{"compound": "borophosphosilicate glass (BPSG) with 3 B and 2 P atoms per 14 Si atoms (Si28B6P4O75 cell)", "system": "reaction P-O + HF → P-F + H-O of one molecule with one P-O bond, initial state with the molecule next to a single representative bond, d(P–O) = 1.56 Å, ∠P–O–Si = 151°, attacked P bonded to 4 O, leaving O to 1 P + 1 Si", "method": "r²SCAN+rVV10", "remark": "the glass is a bond-switching model", "QTAIM charge of the attacked P center [e]": 3.78, "partial charge (Bader) on the leaving O [e]": -1.60, "Bader charge q of the F from the incoming molecule [e]": -0.80, "QTAIM charge of the transferred H atom [e]": 0.76}
{"compound": "P2O5-SiO2 glass with an atomic ratio Si:P of 8:1 (model composition Si32P4O74)", "system": "reaction P-O + HF → P-F + H-O of one molecule with one P-O bond, at one 1.59 Å bond picked for a low product, with the attacked P bonded to 4 O, and the leaving O to 2 P at an angle of 132° to the bond, in the product", "method": "r²SCAN+rVV10", "remark": "the glass is a bond-switching model", "QTAIM charge of the attacked P center [e]": 3.81, "partial charge (Bader) on the leaving O [e]": -1.45, "Bader charge q of the F from the incoming molecule [e]": -0.82, "QTAIM charge of the transferred H atom [e]": 0.71}